* Li6SbBi (R-3m, no. 166), +1% (0001) biaxial strain: GGA-PBEsol (remark: without LO-TO splitting) highest phonon wavenumber at q = 0 (without LO–TO splitting) 410 cm-1
* LaTiO2Te (P4/mmm, no. 123): GGA-PBE DOS near EF (about ±0.2 eV) 0.446 states/eV per atom, spin polarization near the Fermi level 7.49 %